| Crystal | Symmetry | System | Method | Average volume per atom [Å3/atom] |
|---|---|---|---|---|
| Ca2MgPd2 | Immm | - | r²SCAN | 22.6 |
| olivine-type Mg2SnSe4 | - | - | r²SCAN+rVV10 | 24.9 |
| CsHf2B6 | Pbcm | - | r²SCAN | 16.9 |
| NaNbN2 | R-3m | - | r²SCAN | 11.9 |
| Mg17AlTe18 | P2/m | - | r²SCAN | 34.1 |
| NiPt2Hg2 | I4/mmm | - | r²SCAN | 17.0 |
| Nd7Pt3H | P63mc | spin polarization neglected | r²SCAN | 26.1 |
| La2Cu2Ge2NH | P-4m2 | - | r²SCAN | 17.8 |